DFT results

With r2SCAN, we obtain for SnAuAs2 [No. 12] an interband ε2 (0.5 eV) of 19, an interband ε2 (0.75 eV) of 26, an interband ε2 (1 eV) of 33, an interband ε2 (1.25 eV) of 35, an interband ε2 (1.5 eV) of 30 and an interband ε2 (2 eV) of 21.
Calculations on Ca2Pt2Zn3Ga [Cm] with r2SCAN yield a plasma frequency of 4.44 eV, a rms Fermi velocity of 5.76 ×10⁵ m/s, a resistivity times mean free path of 16.0 ×10⁻¹⁶ Ω m², a lowest plasma frequency of 2.51 eV, a highest plasma frequency of 5.19 eV and a resistivity times mean free path along best axis of 10.8 ×10⁻¹⁶ Ω m².
Calculations on MnTbB4 [No. 55] with r2SCAN yield a bulk modulus of 191 GPa.
With r2SCAN, we obtain for Sc3ZrNi2 [Pmc21] a bulk modulus of 90 GPa.
Calculations on MgRb2GeTe4 [No. 121] with r2SCAN+rVV10 yield a mean electron mass of 0.42 m_e.
Calculations on C6H5O3N [P21] with r2SCAN+rVV10 shifted to the HSE06 gap yield a refractive index at long wavelengths of 1.81, an electronic permittivity of 3.26, a refractive index at 589 nm of 1.87, a birefringence at long wavelengths of 0.361, a birefringence at 589 nm of 0.406 and a Abbe number of 16.
With r2SCAN, we obtain for Cu3Pt3Sc2 [No. 47] a plasma frequency of 4.22 eV, a rms Fermi velocity of 4.73 ×10⁵ m/s, a resistivity times mean free path of 14.3 ×10⁻¹⁶ Ω m², a lowest plasma frequency of 3.79 eV, a highest plasma frequency of 4.44 eV and a resistivity times mean free path along best axis of 12.9 ×10⁻¹⁶ Ω m².
Calculations on SnGa2Ir2RhY3 [No. 38] with r2SCAN yield a states at the Fermi level per eV per atom of its element (Y 4d) of 0.58, a states at the Fermi level per eV per atom of its element (Rh 4d) of 0.40, a states at the Fermi level per eV per atom of its element (Ir 5d) of 0.38, a states at the Fermi level per eV per atom of its element (Ga 4s) of 0.030, a states at the Fermi level per eV per atom of its element (Ga 4p) of 0.47 and a states at the Fermi level per eV per atom of its element (Sn 5s) of 0.033.